Computed values

## AlAs2Hf5Zr (Amm2)
PET-OMat-S (machine-learned potential) results
atomic volume: 19.8 Å³/atom

## CaZnIn (P-62m), (10-10) surface, 12.6 Å film
r²SCAN+rVV10 results
D(E) averaged from about 0.2 eV below to about 0.2 eV above EF: 0.483 states/eV per atom